Relaxed structures from a DFT study of Ru(acac)3 adsorbed on Ru(0001) precovered with 5.7 NH per nm²

They can include metastable forms and reference structures, such as a clean host or a free molecule. Learned potentials proposed many of the starting structures, and made any amorphous part.

A slab (C15H30N9O6Ru101), relaxed in rev-vdW-DF2 with the first 50 atoms held:
161
Lattice="13.5531 0 0 -6.7765 11.7373 0 0 0 27.5" pbc="T T F"
Ru 0 1.565 6
Ru 2.711 1.565 6
Ru 5.421 1.565 6
Ru 8.132 1.565 6
Ru 10.842 1.565 6
Ru -1.355 3.912 6
Ru 1.355 3.912 6
Ru 4.066 3.912 6
Ru 6.777 3.912 6
Ru 9.487 3.912 6
Ru -2.711 6.26 6
Ru 0 6.26 6
Ru 2.711 6.26 6
Ru 5.421 6.26 6
Ru 8.132 6.26 6
Ru -4.066 8.607 6
Ru -1.355 8.607 6
Ru 1.355 8.607 6
Ru 4.066 8.607 6
Ru 6.776 8.607 6
Ru -5.421 10.955 6
Ru -2.711 10.955 6
Ru 0 10.955 6
Ru 2.711 10.955 6
Ru 5.421 10.955 6
Ru 1.355 0.782 8.138
Ru 4.066 0.782 8.138
Ru 6.777 0.782 8.138
Ru 9.487 0.782 8.138
Ru 12.198 0.782 8.138
Ru 0 3.13 8.138
Ru 2.711 3.13 8.138
Ru 5.421 3.13 8.138
Ru 8.132 3.13 8.138
Ru 10.843 3.13 8.138
Ru -1.355 5.477 8.138
Ru 1.355 5.477 8.138
Ru 4.066 5.477 8.138
Ru 6.777 5.477 8.138
Ru 9.487 5.477 8.138
Ru -2.711 7.825 8.138
Ru 0 7.825 8.138
Ru 2.711 7.825 8.138
Ru 5.421 7.825 8.138
Ru 8.132 7.825 8.138
Ru -4.066 10.172 8.138
Ru -1.355 10.172 8.138
Ru 1.355 10.172 8.138
Ru 4.066 10.172 8.138
Ru 6.777 10.172 8.138
Ru 0.006 1.562 10.24
Ru 8.103 1.579 10.226
Ru 9.489 3.884 10.244
Ru -1.344 8.615 10.232
Ru 4.069 8.588 10.226
Ru 6.759 8.612 10.235
Ru -5.425 10.963 10.242
Ru 2.707 1.567 10.264
Ru 5.423 1.569 10.273
Ru 10.841 1.567 10.259
Ru -1.351 3.916 10.266
Ru 1.351 3.903 10.273
Ru 4.061 3.915 10.274
Ru 6.794 3.904 10.318
Ru 8.133 6.248 10.287
Ru -2.705 6.258 10.27
Ru 0.001 6.276 10.278
Ru 2.721 6.273 10.293
Ru 5.43 6.278 10.295
Ru -4.063 8.605 10.289
Ru 1.359 8.6 10.258
Ru -2.696 10.947 10.264
Ru 2.713 10.949 10.295
Ru 5.44 10.942 10.294
Ru 0.002 10.963 10.273
Ru 1.347 0.782 12.349
Ru 4.114 0.761 12.335
Ru 2.679 3.1 12.336
Ru 1.337 5.468 12.333
Ru 6.768 0.734 12.377
Ru 12.129 0.779 12.36
Ru -0.032 3.076 12.364
Ru 5.398 3.13 12.425
Ru 10.849 3.169 12.356
Ru -1.25 5.425 12.406
Ru 4.073 5.493 12.364
Ru 6.741 5.458 12.376
Ru -2.77 7.798 12.449
Ru -0.032 7.821 12.435
Ru 2.706 7.819 12.435
Ru 5.436 7.838 12.425
Ru -4.057 10.239 12.355
Ru -1.38 10.244 12.38
Ru 1.327 10.172 12.389
Ru 9.537 0.723 12.462
Ru 8.14 3.115 12.471
Ru 9.505 5.523 12.466
Ru 8.186 7.777 12.454
Ru 4.08 10.248 12.489
Ru 6.833 10.19 12.471
N -1.427 8.676 13.627
N 8.089 1.478 13.664
N 9.542 3.935 13.68
N 1.334 8.596 13.655
N 4.069 8.589 13.657
N 6.816 8.571 13.67
N -5.343 11.044 13.693
N 10.892 0.05 13.792
N -4.053 7.036 13.787
O 0.956 5.457 14.325
H 7.04 6.114 14.338
O 2.87 2.924 14.424
C -0.4 5.013 14.393
C 4.135 2.417 14.472
H -1.519 3.151 14.515
C -0.472 3.514 14.519
C 5.291 4.707 14.509
O 4.165 5.46 14.511
H 3.619 0.279 14.647
C 5.277 3.274 14.596
H 8.137 1.448 14.691
H 9.557 3.931 14.709
H 1.342 8.501 14.68
H 4.062 8.54 14.684
H 6.809 8.592 14.698
H -1.419 8.717 14.652
H -5.35 11.041 14.721
H 10.85 0.041 14.817
H -4.038 7.055 14.813
H 6.173 2.815 15.021
C 6.513 5.415 15.045
C 4.198 1.071 15.16
H 5.232 0.722 15.275
H 13.018 0.91 15.261
H 7.261 4.697 15.408
H -1.008 6.85 15.381
Ru 2.473 4.658 15.452
H -2.194 5.517 15.503
C -1.122 5.766 15.505
C 0.196 2.892 15.64
H 6.178 6.073 15.867
C -0.283 1.548 16.123
H 3.733 1.216 16.154
O 1.109 3.446 16.333
O 2.189 6.395 16.441
H -0.69 5.485 16.485
H 0.492 1.073 16.739
H 12.363 1.669 16.739
O 3.792 3.966 16.818
H 2.855 8.9 17.07
C 2.919 6.78 17.422
C 4.25 4.677 17.788
C 2.646 8.19 17.887
H 6.085 3.592 18.034
C 3.902 6.007 18.073
H 1.581 8.298 18.14
C 5.254 3.961 18.656
H 3.252 8.467 18.758
H 4.406 6.472 18.919
H 4.781 3.079 19.115
H 5.654 4.604 19.448
